formula  symmetry  case  theory  result
Ti2N2O  Cmc21  -2% biaxial strain in the (100) plane  r2SCAN  maximum first-shell N–neighbour separation r$_{max}$ 1.914 Å
Ge3Si3N8  Cc  -1.2% biaxial strain in the (001) plane  PBE  maximum first-shell N–neighbour separation r$_{max}$ 1.876 Å; (001) out-of-plane strain 0.732 %
AlGa$_2$Sc$_3$N$_6$  Cm, #8  at 12 GPa  r2SCAN  maximum first-shell N–neighbour separation r$_{max}$ 2.140 Å; volume change -6.726 %
ScInAlN3  C2/m  -1.2% biaxial strain in the (100) plane  LDA  maximum first-shell N–neighbour separation r$_{max}$ 2.399 Å; (100) out-of-plane strain 1.060 %
GeSi5N8  Pm  -1.2% biaxial strain in the (010) plane  PBEsol  maximum first-shell N–neighbour separation r$_{max}$ 1.832 Å; (010) out-of-plane strain 0.576 %
AlGa$_3$N$_2$As$_2$  Cmm2, #35  +2% biaxial strain in the (001) plane  PBEsol  maximum first-shell N–neighbour separation r$_{max}$ 2.088 Å; (001) out-of-plane strain -2.357 %
Ge$_2$HfN$_4$  Pm, #6  +3% biaxial strain in the (010) plane  PBEsol  maximum first-shell N–neighbour separation r$_{max}$ 2.139 Å; (010) out-of-plane strain -1.450 %
AlInN$_2$  Pna2$_1$, #33  -1% uniaxial strain along [010]  r2SCAN  maximum first-shell N–neighbour separation r$_{max}$ 1.902 Å; mean transverse strain ε$_{trans}$ 0.283 %
Zr4CN3  Cmmm  -0.75% biaxial strain in the (001) plane  PBE  maximum first-shell N–neighbour separation r$_{max}$ 2.322 Å; (001) out-of-plane strain 0.488 %
V$_2$NbTaN$_4$  Pmm2, #25  +3% biaxial strain in the (001) plane  PBEsol  maximum first-shell N–neighbour separation r$_{max}$ 2.200 Å; (001) out-of-plane strain -1.581 %
HfZr2N3  Immm  +2% biaxial strain in the (100) plane  r2SCAN  maximum first-shell N–neighbour separation r$_{max}$ 2.328 Å; (100) out-of-plane strain -1.324 %
GaB$_3$N$_2$P$_2$  Imm2, #44  +1.6% biaxial strain in the (010) plane  PBE+D3(BJ)  maximum first-shell N–neighbour separation r$_{max}$ 1.684 Å; (010) out-of-plane strain -2.410 %